Computed values

[HISS] Ga2AlAsBi2 [P3m1]: theoretical band gap = 0.00 eV
[DFT-r2SCAN] Ag3PS2Te2 [#5] (remark: without LO-TO splitting): highest zone-center phonon frequency = 500 cm-1
[DFT-r2SCAN] SnTi2V [#40]: lattice constant a = 5.129 Å, lattice constant b = 7.439 Å, lattice constant c = 7.090 Å, density = 6.516 g/cm³, mean distance to the nearest neighbour = 2.624 Å
[GW (G0W0 from PBEsol)] Se2TeZn3 [#25]: theoretical smallest direct gap = 1.883 eV
[DFT (LDA)] PtRuAl2 [Fm-3m], on the lattice of PtNiAl2: density of states within about 0.2 eV of the Fermi level = 0.267 states/eV per atom, mean Fermi velocity = 5.016 10⁵ m/s
[SevenNet-l3i5 (machine-learned potential)] Fe3CoMn2 [P4/mmm], at 10 GPa: lowest optical phonon at the zone centre (negative if imaginary) = 97.00 cm⁻¹
[DFT-HSE06] BaCu2GeSe4 [#23]: theoretical band gap = 1.25 eV; vs experiment: BaCu2GeSe4 (trigonal, P31): band gap = 1.88 eV (single crystal)
[r²SCAN+D3(BJ)] Ga3Al2P3Sb2 [Imm2]: formation energy = -0.41 eV/atom